Pb4Sn2S2Te3Se [Amm2] by LAK (remark: doubtful: it includes the strain energy of another functional's geometry) -> mixing energy relative to Pb₂SnSSe₂ and Pb₂SnSTe₂ in the I4/mmm structure -7.063 meV/atom